First-principles data

Q: What does PBEsol on HSE06 geometries give for Pb_Zn in zincite (OZn) (charge +1, spin 1/2, about C3v symmetry, nucleus: Zn with 4 O at 1.96 to 2.02 Å, 5.19 Å from the atom with the most spin)?
A: The eQV_zz/h (⁶⁷Zn) is 7.71 MHz and the spin density integrated over the atom's Voronoi cell is 0.002 electrons.